InZr₂N (space group R3m) was studied in MACE-MPA-0 (machine-learned potential), where its elastic constant C44 equals 64.46 GPa, its Poisson's ratio (Hill average) equals 0.299, its longitudinal speed of sound in a polycrystal equals 5.623 km/s, its transverse speed of sound in a polycrystal equals 3.011 km/s and its elastic Debye temperature equals 385.5 K.